DFT results

| Compound | Space group | Case | Method | Remark | Result |
|---|---|---|---|---|---|
| wurtzite AlN | No. 186 | Li atom occupying an Al lattice site, charge -1, spin 1/2, about C3v symmetry, nucleus: N with 3 Al at 1.89 Å and 1 Li at 2.37 Å, with the most spin | DD-PBE0 on HSE06 geometries | - | isotropic hyperfine parameter A_iso of ¹⁴N 22.0 MHz; dipolar hyperfine coupling T of ¹⁴N (A∥ = A_iso + 2T) 34.6 MHz; e²Qq/h (¹⁴N) 5.34 MHz; spin density integrated over the atom's Voronoi cell 0.738 electrons |
| wurtzite GaN | No. 186 | Mn–As defect pair (Mn_{Ga}–As_{N}), charge 0, spin 2, about C3v symmetry, nucleus: N with 3 Ga at 1.92 to 1.93 Å and 1 Mn at 1.99 Å, 1.99 Å from the atom with the most spin, mean of 3 alike | r2SCAN on HSE06 geometries | in a test radical the isotropic part was over 25% off the all-electron value | isotropic hyperfine parameter A_iso of ¹⁴N 1.66 MHz; dipolar hyperfine coupling T of ¹⁴N (A∥ = A_iso + 2T) -0.31 MHz |